Computed values

| formula | space group | functional | wavelength (dip in reflectance) [nm] | reflectance (dip in reflectance) [%] |
|---|---|---|---|---|
| tetragonal MgZrZn | I4mm | r2SCAN | 520 | 47 |